{"compound": "β-Ga2O3", "space_group": "C2/m", "system": "Ce on Ga's site, octahedral Ga site, charge +1, no free-carrier scattering, 1e20 defects/cm³, averaged over directions", "method": "PBEsol (partly with r2SCAN force constants) + T-matrix and Boltzmann transport", "remark": "the same calculation in r2SCAN missed its lab check on dopants that give free carriers", "LTC at room temperature with the defect modelled solely by its mass difference ΔM [W/mK]": 15.7}
{"compound": "4H-SiC", "system": "Ti interstitial defect, polytype 4H, +2 charge state, 2 unpaired electrons, without free-carrier scattering, defect density 1×10^20 cm^-3", "method": "r2SCAN + T-matrix and Boltzmann transport", "remark": "this method missed its lab check on dopants that give free carriers; the defect's scattering is probably a little low; leaves out scattering by the defect's spin or reorientation", "in-plane (⊥ c) lattice thermal conductivity at room temperature [W/mK]": 227, "κph(300 K) along c [W/mK]": 191}
{"compound": "Ge", "system": "substitutional Er, +1 charge state, Er displaced from the lattice site on relaxation, without phonon–carrier scattering", "method": "r2SCAN + T-matrix and Boltzmann transport", "remark": "this method missed its lab check on dopants that give free carriers; rough, as it's largely extrapolated to long waves; rough, as its electronic state depends on the k-points; sensitive to a small gap between the defect's levels; its structure depends on the supercell's size", "κ_lat(300 K) at a defect concentration of 1×10²¹ cm⁻³ [W/mK]": 7.72}
{"compound": "bixbyite In2O3", "space_group": "Ia-3", "system": "Fe on In's site, S6-symmetric In site, charge +1, 4 unpaired electrons, no free-carrier scattering", "method": "PBEsol (partly with r2SCAN force constants) + T-matrix and Boltzmann transport", "remark": "the same calculation in r2SCAN missed its lab check on dopants that give free carriers; the defect's scattering is probably a little low; leaves out scattering by the defect's spin or reorientation; the change in the bonds probably reaches beyond the atoms calculated", "lattice thermal conductivity at room temperature for a defect concentration of 1 × 10¹⁷ cm⁻³ [W/mK]": 12.8, "lattice component of the thermal conductivity at room temperature with 1 × 10¹⁸ defects per cm³ [W/mK]": 12.8, "phononic thermal conductivity at room temperature with 1 × 10¹⁹ defects per cubic centimetre [W/mK]": 12.6, "300 K lattice thermal conductivity at a defect density of 1E20 cm-3 [W/mK]": 11.1, "κ_lat(300 K) at a defect concentration of 1×10²¹ cm⁻³ [W/mK]": 7.12}
{"compound": "InP", "system": "Cr dopant on an In site, neutral charge state, spin moment 3 μB, defect density 1×10²⁰ cm⁻³", "method": "PBEsol (partly with r2SCAN force constants) + T-matrix and Boltzmann transport", "remark": "the same calculation in r2SCAN missed its lab check; leaves out scattering by the defect's spin or reorientation; rough, as its electronic state depends on the k-points; sensitive to a small gap between the defect's levels", "lattice thermal conductivity (T = 300 K, boundary mean free path Λb = 20 nm) [W/mK]": 3.11, "lattice thermal conductivity (T = 300 K, boundary mean free path Λb = 100 nm) [W/mK]": 5.49, "lattice thermal conductivity (T = 300 K, boundary mean free path Λb = 1000 nm) [W/mK]": 7.71}
{"compound": "zinc blende BP", "system": "La dopant on a B site, +1 charge state, 1 unpaired spin, La displaced from the lattice site on relaxation, without phonon-carrier scattering", "method": "HSE06 (partly with r2SCAN force constants) + T-matrix and Boltzmann transport", "remark": "the same calculation in r2SCAN missed its lab check on dopants that give free carriers; leaves out scattering by the defect's spin or reorientation; rough, as it's largely extrapolated to long waves; rough, as its electronic state depends on the k-points", "κ_lat(300 K) at a defect concentration of 1×10²¹ cm⁻³ [W/mK]": 21.4}
{"compound": "m-HfO₂", "system": "As dopant on an O site, O site with CN = 3, charge q = +1, As off-site after optimization, akin to a close interstitial–vacancy pair, carrier scattering excluded, defect conc. 1E20/cm³, unit cell with a < b < c", "method": "PBEsol (partly with r2SCAN force constants) + T-matrix and Boltzmann transport", "remark": "the same calculation in r2SCAN missed its lab check on dopants that give free carriers; the defect's scattering is probably a little low; the host's anharmonic force constants fit less well than usual", "lattice thermal conductivity κ_lat in the [100] direction at room temperature [W/mK]": 9.10, "lattice thermal conductivity along the b axis at room temperature [W/mK]": 9.93, "lattice thermal conductivity perpendicular to the ab plane at room temperature [W/mK]": 8.03}
{"compound": "ZnInGaO₄", "space_group": "R3m, #160", "system": "Ce dopant on an In site, ordered structure, charge state +1, phonon-carrier scattering neglected, defect concentration 1×10²⁰ cm⁻³, directionally averaged", "method": "HSE06 (partly with r2SCAN force constants) + T-matrix and Boltzmann transport", "remark": "the same calculation in r2SCAN missed its lab check on dopants that give free carriers; the real, disordered material conducts heat much less well", "LTC at room temperature with the defect modelled solely by its mass difference ΔM [W/mK]": 24.3}
{"compound": "GaSb", "system": "N dopant on a Sb site, uncharged defects, concentration 1×10^20 cm^-3", "method": "PBEsol (partly with r2SCAN force constants) + T-matrix and Boltzmann transport", "remark": "the same calculation in r2SCAN missed its lab check; the host's gap nearly or wholly closes in this functional; sensitive to a small gap between the defect's levels", "lattice thermal conductivity (T = 300 K, boundary mean free path Λb = 20 nm) [W/mK]": 2.97, "lattice thermal conductivity (T = 300 K, boundary mean free path Λb = 100 nm) [W/mK]": 5.87, "lattice thermal conductivity (T = 300 K, boundary mean free path Λb = 1000 nm) [W/mK]": 11.8}
{"compound": "wurtzite AlN", "space_group": "P63mc", "system": "interstitial Au, charge +1, no free-carrier scattering, 1e20 defects/cm³, averaged over directions", "method": "HSE06 (partly with r2SCAN force constants) + T-matrix and Boltzmann transport", "remark": "the same calculation in r2SCAN missed its lab check on dopants that give free carriers; the defect's scattering is probably a little low; rough, as an atom is too loosely held to be harmonic", "lattice thermal conductivity (T = 300 K, boundary mean free path Λb = 20 nm) [W/mK]": 24.6, "lattice thermal conductivity (T = 300 K, boundary mean free path Λb = 100 nm) [W/mK]": 44.9, "lattice thermal conductivity (T = 300 K, boundary mean free path Λb = 1000 nm) [W/mK]": 62.9}
{"compound": "m-ZrO₂", "system": "H dopant on an O site, O site with CN = 3, q = -1, defect conc. 1E20/cm3, excl. free-carrier scattering, direction-averaged", "method": "r2SCAN + T-matrix and Boltzmann transport", "remark": "this method missed its lab check on dopants that give free carriers; the change in the bonds probably reaches beyond the atoms calculated; the host's anharmonic force constants fit less well than usual; sensitive to a small gap between the defect's levels", "LTC at room temperature with the defect modelled solely by its mass difference ΔM [W/mK]": 10.7}
{"compound": "α-Al₂O₃", "space_group": "R3̄c, #167", "system": "Co interstitial defect, defect conc. 1E20/cm3, q = +1, 2 unpaired e⁻, directional avg., excl. free-carrier scattering", "method": "HSE06 (partly with r2SCAN force constants) + T-matrix and Boltzmann transport", "remark": "the same calculation in r2SCAN missed its lab check on dopants that give free carriers; the defect's scattering is probably a little low; leaves out scattering by the defect's spin or reorientation", "lattice thermal conductivity (T = 300 K, boundary mean free path Λb = 20 nm) [W/mK]": 10.5, "lattice thermal conductivity (T = 300 K, boundary mean free path Λb = 100 nm) [W/mK]": 16.4, "lattice thermal conductivity (T = 300 K, boundary mean free path Λb = 1000 nm) [W/mK]": 23.9}
{"compound": "MgO", "system": "Pd dopant on a Mg site, defects of charge +2 at 1 × 10²⁰ cm⁻³, no scattering by free electrons or holes", "method": "HSE06 (partly with r2SCAN force constants) + T-matrix and Boltzmann transport", "remark": "the same calculation in r2SCAN missed its lab check on dopants that give free carriers", "LTC at room temperature with the defect modelled solely by its mass difference ΔM [W/mK]": 44.8}
{"compound": "wurtzite GaN", "space_group": "P63mc", "system": "Na on Ga's site, charge +1, 3 unpaired electrons, no free-carrier scattering, 1e20 defects/cm³, averaged over directions", "method": "r2SCAN + T-matrix and Boltzmann transport", "remark": "this method missed its lab check on dopants that give free carriers; the defect's scattering is probably a little low; leaves out scattering by the defect's spin or reorientation; the change in the bonds probably reaches beyond the atoms calculated; sensitive to a small gap between the defect's levels", "lattice thermal conductivity (T = 300 K, boundary mean free path Λb = 20 nm) [W/mK]": 14.8, "lattice thermal conductivity (T = 300 K, boundary mean free path Λb = 100 nm) [W/mK]": 28.6, "lattice thermal conductivity (T = 300 K, boundary mean free path Λb = 1000 nm) [W/mK]": 47.7}
{"compound": "zinc blende GeSi", "space_group": "F4̄3m, #216", "system": "W dopant on a Ge site, ordered model, q = -2, without phonon-carrier scattering", "method": "PBEsol (partly with r2SCAN force constants) + T-matrix and Boltzmann transport", "remark": "the same calculation in r2SCAN missed its lab check on dopants that give free carriers; from a small supercell, whose images affect the defect strongly; the real, disordered material conducts heat much less well", "lattice thermal conductivity at room temperature for a defect concentration of 1 × 10¹⁷ cm⁻³ [W/mK]": 108, "lattice component of the thermal conductivity at room temperature with 1 × 10¹⁸ defects per cm³ [W/mK]": 102, "phononic thermal conductivity at room temperature with 1 × 10¹⁹ defects per cubic centimetre [W/mK]": 76.4, "300 K lattice thermal conductivity at a defect density of 1E20 cm-3 [W/mK]": 38.0, "κ_lat(300 K) at a defect concentration of 1×10²¹ cm⁻³ [W/mK]": 13.4}
{"compound": "ZnO", "system": "Pt dopant on a Zn site, charge 0, 2 unpaired electrons, off-site Pt relaxation, defect density 1×10^20 cm^-3, orientation-averaged", "method": "r2SCAN + T-matrix and Boltzmann transport", "remark": "this method missed its lab check; leaves out scattering by the defect's spin or reorientation; rough, as an atom is too loosely held to be harmonic", "lattice thermal conductivity (T = 300 K, boundary mean free path Λb = 20 nm) [W/mK]": 8.86, "lattice thermal conductivity (T = 300 K, boundary mean free path Λb = 100 nm) [W/mK]": 14.6, "lattice thermal conductivity (T = 300 K, boundary mean free path Λb = 1000 nm) [W/mK]": 19.5}
{"compound": "cubic BAs", "space_group": "F4̄3m, #216", "system": "Co interstitial defect, defect conc. 1E20/cm3, q = +1, 2 unpaired e⁻, excl. free-carrier scattering", "method": "HSE06 (partly with r2SCAN force constants) + T-matrix and Boltzmann transport", "remark": "the same calculation in r2SCAN missed its lab check on dopants that give free carriers; leaves out scattering by the defect's spin or reorientation; from a small supercell, whose images affect the defect strongly", "lattice thermal conductivity at room temperature with defect scattering from force-constant changes only (defect mass neglected) [W/mK]": 207}
{"compound": "InN", "system": "Ta dopant on an In site, q = +2, without phonon-carrier scattering, orientational average", "method": "r2SCAN + T-matrix and Boltzmann transport", "remark": "this method missed its lab check on dopants that give free carriers; the defect's scattering is probably a little low", "lattice thermal conductivity at room temperature for a defect concentration of 1 × 10¹⁷ cm⁻³ [W/mK]": 118, "lattice component of the thermal conductivity at room temperature with 1 × 10¹⁸ defects per cm³ [W/mK]": 117, "phononic thermal conductivity at room temperature with 1 × 10¹⁹ defects per cubic centimetre [W/mK]": 108, "300 K lattice thermal conductivity at a defect density of 1E20 cm-3 [W/mK]": 70.4, "κ_lat(300 K) at a defect concentration of 1×10²¹ cm⁻³ [W/mK]": 27.3}
{"compound": "β-Si₃N₄", "system": "Rh dopant on a Si site, charge state +1, free-carrier scattering neglected, defect concentration 1 × 10²⁰ cm⁻³, directionally averaged", "method": "HSE06 (partly with r2SCAN force constants) + T-matrix and Boltzmann transport", "remark": "the same calculation in r2SCAN missed its lab check on dopants that give free carriers; the defect's scattering is probably a little low; may not be converged in the phonon mesh; this method makes the pure crystal's conductivity far too high", "lattice thermal conductivity κL at room temperature including only the force-constant perturbation of the defect [W/mK]": 87.8}
{"compound": "GaAs", "system": "Pt interstitial defect, neutral charge state", "method": "r2SCAN + T-matrix and Boltzmann transport", "remark": "this method missed its lab check; rough, as an atom is too loosely held to be harmonic", "lattice thermal conductivity at room temperature for a defect concentration of 1 × 10¹⁷ cm⁻³ [W/mK]": 42.3, "lattice component of the thermal conductivity at room temperature with 1 × 10¹⁸ defects per cm³ [W/mK]": 40.9, "phononic thermal conductivity at room temperature with 1 × 10¹⁹ defects per cubic centimetre [W/mK]": 33.8, "300 K lattice thermal conductivity at a defect density of 1E20 cm-3 [W/mK]": 16.3, "κ_lat(300 K) at a defect concentration of 1×10²¹ cm⁻³ [W/mK]": 4.11}